Computed values

Y3Ga3Si (Imm2) / DFT-r2SCAN (remark: the magnetic order is undecided) / largest atomic moment: 0.13 μB / magnetisation: 0.06 T / size of the spin polarisation at Fermi level: 4 %
Cd24Zn7CrO32 (Cm) / DFT-r2SCAN (remark: the magnetic order is undecided) / largest atomic moment: 1.56 μB / magnetisation: 0.03 T / size of the spin polarisation at Fermi level: 8 % / lead of parallel spins over the best other order: 0.0 meV per magnetic atom
Sr16V7WO32 (P4/mmm) / r²SCAN+U (remark: the magnetic order is undecided) / largest atomic moment: 1.42 μB / magnetisation: 0.02 T / lead of parallel spins over the best other order: -48 meV per magnetic atom
Gd3Pd2In3 (P-62m) / DFT-r2SCAN / largest atomic moment: 7.11 μB / magnetisation: 0.00 T / size of the spin polarisation at Fermi level: 0.00 % / lead of parallel spins over the best other order: -8 meV per magnetic atom